DFT results

DFT-r2SCAN predicts that an In atom (bonded to 6 O at 2.11 to 2.59 Å) in In2O3 in the amorphous state (quenched, defect-free, sample ID 5) (remark: such values missed their lab check, which had only other elements; a learned potential made the glass) has a quadrupole coupling C_Q of ¹¹⁵In of -209 MHz and a field-gradient asymmetry η of 0.19.

DFT-r2SCAN predicts that an In atom (bonded to 6 O at 2.12 to 2.32 Å) in indium zinc oxide (amorphous, 5 In per 1 Zn) (quenched, defect-free, sample ID 4) (remark: such values missed their lab check, which had only other elements; a learned potential made the glass) has a quadrupole coupling C_Q of ¹¹⁵In of 190 MHz and a field-gradient asymmetry η of 0.35.

HSE06 on r2SCAN geometries gives an In atom (bonded to 6 O; 3.00 Å from the defect) at an O vacancy holding one H (charge -1; as H on metal; the missing O was bonded to 1 In and 2 Ga; nearest metals Ga at 1.7 Å, Ga at 1.9 Å, In at 1.9 Å, In at 3.2 Å and In at 3.3 Å) in indium gallium oxide (amorphous, 2 In per 1 Ga) (remark: such values missed their lab check, which had only other elements; a learned potential made the glass; it may ionize in a larger cell; metals trap two of the electrons, and in HSE06 such forms are almost never as stable as charge +1) a quadrupole coupling C_Q of ¹¹⁵In of 158 MHz.

HSE06 on r2SCAN geometries predicts that an In atom (bonded to 6 O at 2.09 to 2.35 Å) in amorphous 5:1:3 indium-gallium-zinc oxide (quenched, defect-free, sample ID 6) (remark: such values missed their lab check, which had only other elements; a learned potential made the glass) has a quadrupole coupling C_Q of ¹¹⁵In of -254 MHz.

LAK on r2SCAN geometries predicts that an In atom (bonded to 4 O and 1 H; to 5 O without the defect; 1.97 Å from the defect) at an O vacancy holding one H (charge -1; as H on metal; the missing O was bonded to 3 In and 1 Zn; nearest metals In at 2.0 Å, Zn at 2.2 Å, In at 2.3 Å, In at 2.3 Å and Ga at 3.0 Å) in amorphous In-Ga-Zn oxide (In:Ga:Zn = 3:1:1) (remark: such values missed their lab check, which had only other elements; a learned potential made the glass; it may ionize in a larger cell; metals trap two of the electrons, and in HSE06 such forms are almost never as stable as charge +1; includes a lasting rearrangement of the glass; the sign means little, as η is near 1) has a quadrupole coupling C_Q of ¹¹⁵In of 182 MHz.

HSE06 on r2SCAN geometries predicts that an In atom (bonded to 5 O; to 6 O without the defect; 3.82 Å from the defect) at an O vacancy holding one H (charge +1; as H on metal; the missing O was bonded to 3 In and 1 Ga; nearest metals In at 2.0 Å, In at 2.1 Å, Ga at 2.4 Å, In at 2.6 Å and In at 3.8 Å) in indium gallium oxide (amorphous, 1 In per 1 Ga) (remark: such values missed their lab check, which had only other elements; a learned potential made the glass) has a quadrupole coupling C_Q of ¹¹⁵In of 369 MHz.

HSE06 on r2SCAN geometries gives an In atom (bonded to 5 O; 3.69 Å from the defect) (the lower in coupling of 2 such) at an O vacancy with one H 3.9 Å away (charge -1; as H on metal; the missing O was bonded to 1 In and 3 Zn; the metals nearest to the vacant site are Zn at 1.5 Å, Zn at 1.7 Å, Zn at 1.8 Å, Zn at 2.6 Å and Zn at 2.9 Å) in amorphous In-Zn oxide (In:Zn = 1:3) (remark: such values missed their lab check, which had only other elements; a learned potential made the glass; metals trap two of the electrons, and in HSE06 such forms are almost never as stable as charge +1) a quadrupole coupling C_Q of ¹¹⁵In of -306 MHz.

HSE06 on r2SCAN geometries gives an In atom (neighbours O at 2.04, 2.08, 2.10 and 2.12 Å; nearest metal Zn at 3.16 Å; 3.95 Å from the defect) at an O vacancy (charge +2; the missing O was bonded to 3 Ga; nearest metals Ga at 1.6 Å, Ga at 2.1 Å, Ga at 2.7 Å, Ga at 2.7 Å and In at 3.2 Å) in melt-quenched amorphous InGaZnO4 (quench rate 3 K/ps) (remark: such values missed their lab check, which had only other elements; a learned potential made the glass; includes a lasting rearrangement of the glass) a quadrupole coupling C_Q of ¹¹⁵In of -230 MHz and a field-gradient asymmetry η of 0.38.